Calculated properties

Compound & Space group & System & Functional & Remark & Result \\
\hline
monoclinic SnSi$_{11}$ & Cm, no. 8 & - & RPBE & doubtful: it includes the strain energy of another functional's geometry & formation energy 0.08 eV/atom \\
hexagonal SiCO$_{4}$ & P6$_{3}$mc, no. 186 & - & PBE & doubtful: it includes the strain energy of another functional's geometry & formation energy -1.66 eV/atom \\
orthorhombic NbTi$_{3}$Si$_{2}$Ge$_{2}$ & Pmmm, no. 47 & - & PBEsol & - & lattice constant a 3.606 Å; lattice constant b 4.484 Å; lattice constant c 7.511 Å; density 5.988 g/cm³; mean distance to the nearest neighbour 2.595 Å; shortest distance from Ti to its first shell of neighbours 2.571 Å \\
orthorhombic TlGaSeTe & Fmmm, no. 69 & +0.8% uniaxial strain parallel to [100] & PBEsol & - & energy relative to the unstrained cell 0.353 meV/atom; uniaxial stress, positive in tension 0.559 GPa \\
Pt2NiCd & C2/m & +1% biaxial strain in the (010) plane & revTPSS & - & theoretical band gap 0.00 eV \\
orthorhombic Ti$_{3}$Al$_{5}$ & Pmmm, no. 47 & +3% biaxial strain in (001), no Poisson relaxation & MACE-MPA-0 (machine-learned potential) & - & energy relative to the unstrained cell 22.98 meV/atom; mean in-plane stress, positive in tension 7.079 GPa \\
hexagonal B$_{4}$N$_{3}$P & P$\bar{6}$m2, no. 187 & - & PET-MAD-S 1.6+D3(BJ) (machine-learned potential) & - & lowest optical phonon at the zone centre (negative if imaginary) -494.9 cm⁻¹ \\
SnSiC2 & P3m1 & P3m1 order with 12% unlike pairs & PBE & - & formation energy 0.43 eV/atom \\
monoclinic PdNiSi$_{2}$ & P2$_{1}$, no. 4 & -2.25% [001] uniaxial strain, lateral dimensions fixed & PBEsol & - & mean distance to the nearest neighbour 2.395 Å; longest distance from Si to its first shell of neighbours 3.041 Å \\
orthorhombic Pd$_{5}$In$_{3}$ & Pbam, no. 55 & (010) plane strained biaxially by +0.5% & PBE & - & density of states within about 0.4 eV of the Fermi level 0.348 states/eV per atom; energy relative to the unstrained cell 0.568 meV/atom; mean in-plane stress, positive in tension 0.912 GPa \\
Sn5ZnO6 & P-3m1 & - & SevenNet-0 (machine-learned potential) & - & lowest optical phonon at the zone centre (negative if imaginary) -168.5 cm⁻¹ \\
tetragonal Th$_{2}$Al & I4/mcm, no. 140 & - & r2SCAN & - & density of states within about 0.2 eV of the Fermi level 0.926 states/eV per atom \\